DFT results

HSE06 + one-dimensional multiphonon theory run on InGaZnO4 (P2/m), Os on Ga's site, with its cations ordered, net spin 1 μB at charge +2 and 0 μB at charge +1 (remark: the spin is unsure; from an extrapolated curve; such values missed their lab check badly, and real capture can be far faster) finished: direct multiphonon-emission cross section for valence-band hole capture at 300 K, q = +1 = 3.2e-23 cm², direct multiphonon-emission cross section for valence-band hole capture at 450 K, q = +1 = 4e-22 cm², direct multiphonon rate coefficient for hole capture at T = 300 K into the defect with initial charge q = +1 = 2.6e-16 cm³/s, local Arrhenius activation energy of the cross-section for capturing a hole at charge +1, near 300 K = 0.16 eV
optB88-vdW//rev-vdW-DF2 run on bond scission of adsorbed CHOH that gives HCO* and H* on ruthenium (0001) (remark: not checked against measurements) finished: reaction energy at infinite separation of the adsorbed species = -0.59 eV
transition-state theory on HSE06-D3(BJ)//r2SCAN+rVV10 run on amorphous SiO₂ surface with an OH density of 4.1 nm⁻², reaction O-H* + HfCl4 → O-HfCl3* + HCl at a full inhibitor layer of dichlorodimethylsilane (bound by SiMe2Cl2 + H* → SiC2H6Cl* + HCl; 2.8 per nm²), less one molecule per cell,, cell footprint 1.45 nm², gas pressure set to 10 Pa (remark: not checked against measurements; one patch of a glass that a learned potential made; the slab has a lower form; with estimated vibrations) finished: log10 of the site-normalized net reaction rate in s⁻¹ at 150 °C, with competing channels neglected = 2.7, log10 of the site-normalized net reaction rate in s⁻¹ at 250 °C, with competing channels neglected = 2.1, log10 of the site-normalized net reaction rate in s⁻¹ at 350 °C, with competing channels neglected = 1.7
r2SCAN ΔSCF on r2SCAN+rVV10 geometries run on bare cubic TaN(100), distorted, N atom (bonded to 2 C and Hf, and to Ta of the surface; one of 3 alike) of intact adsorbed HfCp(NMe2)3, coverage 0.65 per nm² (remark: its lab check passed, but had no case like this; the thin slab distorts; the surface is metastable, as it has a lower form; the slab is probably too thin, so it may be 0.4 eV off; a bond of the surface opens) finished: N 1s core-level binding energy relative to EF (calibrated against one experimental peak) = 399.02 eV, XPS chemical shift of N 1s from the substrate component = 0.59 eV, initial-state term of ΔEB(N 1s) relative to the substrate line = -0.56 eV, N 1s core-level shift from the substrate line (final-state part only) = 1.15 eV
transition-state theory on r2SCAN+rVV10 run on amorphous Si3N4 with 4.3 NH2 and 4.3 NH per nm², reaction Ru(dmbd)(CO)3 → Ru(dmbd)(CO)2* + CO (Ru(dmbd)(CO)3 = tricarbonyl(2,3-dimethylbutadiene)ruthenium) at a full inhibitor layer of acetic acid (bound by AcOH + NH2* → C2H3O2* + NH3; 4.3 per nm²), 1.16 nm² cell, gas at 10 Pa (remark: not checked against measurements; a spectator ligand has slipped on or left its metal; its edge-sharing tetrahedra may be unusually reactive; one patch of a glass that a learned potential made; the slab has a lower form; with estimated vibrations) finished: log10 of the pre-exponential factor for the reaction from the adsorbed state in s⁻¹ at 250 °C = 14.2, log10 of the first-order rate constant for reaction of the adsorbed species, in s⁻¹, at 250 °C = -11.9
transition-state theory on rev-vdW-DF2//r2SCAN+rVV10 run on fluorinated wurtzite ZnO(10-10), with 11.9 F per nm², ligand transfer F* + AlH(CH3)2 → H* + AlF(CH3)2, which hands H to a top Zn atom (originally bonded to 4 F and 1 O), 1.34 nm² cell (remark: r2SCAN+rVV10 missed its lab check on barriers; a lower path may exist; the products lie above the transition state; the surface is metastable, as it has a lower form) finished: log10 of the first-order rate constant in s⁻¹ for reaction of the adsorbed reactant at 150 °C = 8.9, log10 of the first-order rate constant in s⁻¹ for reaction of the adsorbed reactant at 250 °C = 9.8, log10 of the first-order rate constant in s⁻¹ for reaction of the adsorbed reactant at 350 °C = 10.4
HSE06 (relaxed in HSE06) run on O-site F in amorphous Ga-Zn mixed oxide ([Ga]:[Zn] = 1:5), averaged across sites (remark: a learned potential made the glass; not checked against measurements) finished: reaction energy for filling the oxygen vacancy with ½F₂ (charge state 0 → +1, Fermi level at the CBM, negative if favorable) = -3.90 eV, reaction energy for filling the oxygen vacancy with ½F₂ (charge state +2 → +1, Fermi level at the CBM, negative if favorable) = -4.81 eV
HSE06 (partly with r2SCAN force constants) + T-matrix and Boltzmann transport run on 4H-SiC (P6₃mc, hexagonal), Fe dopant on a Si site, 4H, hexagonal silicon site, neutral charge state, defect density 1e20 cm⁻³ (remark: the same calculation in r2SCAN missed its lab check; from a small supercell, whose images affect the defect strongly) finished: mean phonon relaxation rate due to defect scattering at 2 THz = 0.12 ns⁻¹, mean phonon relaxation rate due to defect scattering at 3 THz = 0.69 ns⁻¹, mean phonon relaxation rate due to defect scattering at 4 THz = 2.9 ns⁻¹, mean phonon relaxation rate due to defect scattering at 6 THz = 55 ns⁻¹, mean phonon relaxation rate due to defect scattering at 8 THz = 130 ns⁻¹, mean phonon relaxation rate due to defect scattering at 12 THz = 64 ns⁻¹